Simulation summary

V migration by the vacancy mechanism in TiSi2 in Cmcm (on Ti's site, paired with a vacancy of Ti, axes a < c < b) was studied in r²SCAN, where its Q_B(V, TS) from Bader charge analysis equals 0.90 e, its V magnetic moment at the saddle point equals 0 μB, its defect relaxation volume in the saddle-point configuration equals 0.2 Å3, its minimum V-Si distance at the transition state equals 2.52 Å and its minimum V-Ti distance at the transition state equals 3.07 Å. A V atom (in C3H7O2V; bonded to 2 O, and to 2 O of the surface) of the adsorbed product of the step O-VO(OiPr)2* + H → O-VO(OiPr)* + iPrOH (earlier: VO(OiPr)3 binds at O-H and loses OiPr as iPrOH) on hydroxylated α-cristobalite SiO2(101) (single silanols, 4.9 OH/nm²) (surface coverage 0.61 nm⁻²) was studied in r²SCAN on r²SCAN+rVV10 geometries (remark: the product may have lower forms), where its ground-state q_Bader(V) equals 2.01 e, its final-state partial charge on V from Bader analysis, including the charge of the core hole equals 1.86 e, its m_spin at the V site (ground state) equals 0.99 μB, its on-site spin magnetic moment μ_s of V (XPS final state, with core hole) equals 1.13 μB and its core-hole-induced increase in the adsorbate's Bader electron count (overestimates CT) equals 0.42. V on W's site in W2C in P-31m was studied in r²SCAN, where its net Bader charge of vanadium equals 1.22 e, its μ(V) equals 0 μB, its V_rel equals -2.3 Å3 and its shortest V-C interatomic distance equals 2.05 Å. Vanadium substituting for Ti in titanium nitride TiN in Fm-3m, no. 225 was studied in r²SCAN, where its net Bader charge of vanadium equals 1.58 e, its μ(V) equals 1.54 μB, its V_rel equals -0.8 Å3 and its shortest V-N interatomic distance equals 2.12 Å. Vacancy-assisted vanadium migration in rhodium silicide RhSi in Pnma, no. 62 (at a Rh lattice site with a paired Rh vacancy, cell axes ordered b < a < c) was studied in r²SCAN, where its net atomic charge of V from Bader analysis, lowest-energy state equals 1.02 e, its μ(V) in the lowest-energy state equals 1.82 μB, its defect-induced volume change upon relaxation, lowest-energy state equals -2.3 Å3, its shortest V-Si distance in the lowest-energy state equals 2.45 Å and its shortest V-Rh distance in the lowest-energy state equals 2.79 Å.